{"formula": "L12 NiFe₃", "case": "+1% [001] uniaxial strain, lateral dimensions fixed", "xc": "EAM (force field)", "E_strained − E_unstrained [meV/atom]": 0.774, "tension-positive uniaxial stress [GPa]": 2.308}
{"formula": "CoNi3Si8", "sg": "Cmmm", "case": "+3% uniaxial strain along [010]", "xc": "PET-MAD-S 1.6 (machine-learned potential)", "E_strained − E_unstrained [meV/atom]": 5.964, "tension-positive uniaxial stress [GPa]": 4.879}